compound  space group  case  functional  remark  result  experiment
HgZn$_{2}$S$_{3}$(11$\bar{2}$0)  R3m, no. 160  film thickness 7.8 Å  HSEsol  -  computed band gap 2.7 eV  -
Sr$_{2}$MgRhO$_{6}$  I4/m, no. 87  neutral point defect v$_{\mathrm{O}}$ (4-fold site), 30-atom host supercell  vdW-DF2  not the ground state  density of states within about 0.4 eV of the Fermi level 0.632 states/eV per atom; spin polarisation near the Fermi level -2.23 %  -
Sr2ZrTiO6  I4/m  neutral O vacancy (4-fold site), 30-atom cell, from the pure elements  SevenNet-l3i5 (machine-learned potential)  -  defect formation energy 5.9 eV  -
MgCu$_{2}$O$_{4}$  Imma, no. 74  -  hybrid DFT (HSE06)  -  density of states within about 0.4 eV of the Fermi level 0.078 states/eV per atom; spin polarisation near the Fermi level -2.81 %; largest spin moment on one atom 0.771 μB  -
Sr$_{2}$AlGeAs  P$\bar{1}$, no. 2  point defect Si$_{\mathrm{Ge}}$, on 1 of 6 sublattice sites  SevenNet-l3i5 (machine-learned potential)  -  substitution energy 0.5 eV  -
ZrTi$_{4}$NbN$_{6}$  P3m1, no. 156  neutral point defect v$_{\mathrm{N}}$ (site 3 of 6), vs. pure elements, 48 atoms/cell  mBEEF  doubtful: it includes the strain energy of another functional's geometry  defect formation energy 2.7 eV  -
Nb$_{3}$Ag$_{2}$  Fmmm, no. 69  -  DFT-PBEsol  -  bulk modulus 163 GPa  -
plumbous oxide (PbO)  Pnma, no. 62  atomically thin sheet, thickness of 2 layers  hybrid DFT (HSE06)  -  computed band gap 3.0 eV  bulk PbO (phase not stated): band gap 1.9 eV (298 K)
HfAuN(100)  I4/mmm, no. 139  film thickness 5.8 Å  DFT (r2SCAN)  -  surface energy 1.6 J/m²  -
La2YPt2  P4/mbm  neutral Y-on-La antisite, 30-atom cell, from the pure elements  hybrid DFT (HSE06)  doubtful: it includes the strain energy of another functional's geometry  defect formation energy -0.1 eV  -
Ag3Te  I4/mmm  -  hybrid DFT (HSE06)  -  computed band gap 0.0 eV  -
TiAuZn$_{2}$(110)  Fm$\bar{3}$m, no. 225  film thickness 8.7 Å  DFT (r2SCAN)  -  density of states within about 0.2 eV of the Fermi level 0.612 states/eV per atom  -
Pt$_{2}$Al$_{3}$  P$\bar{3}$m1, no. 164  point defect In$_{\mathrm{Pt}}$, 8.33% In doping  DFT (r2SCAN)  -  lattice constant a 4.258 Å; lattice constant c 5.196 Å; mean distance from the doped site to its 11 nearest neighbours 2.853 Å; change in volume per atom 2.389 %  -
ordered Hg$_{0.75}$Zn$_{0.25}$S  P$\bar{4}$3m, no. 215  -  r2SCAN0  -  computed widest gap near the Fermi level 1.844 eV; computed gap between filled and empty levels 1.844 eV  -
nickel disulphide (NiS$_{2}$)  P2$_{1}$/c, no. 14  atomically thin sheet, thickness of 4 layers  optB88-vdW  -  electron affinity 4.9 eV  -
TaCoNi$_{2}$(100)  I$\bar{4}$m2, no. 119  film thickness 9.1 Å  EAM (force field)  -  surface energy 2.1 J/m²  -